Calculated properties

Compound & Space group & Method & Largest atomic moment [μB] & Magnetisation [T] & Size of the spin polarisation at Fermi level [%] \\
\hline
BeFe₁₄NiSi₈Ti₄V₄ & F4̄3m & DFT (r2SCAN) & 1.49 & 0.07 & 3 \\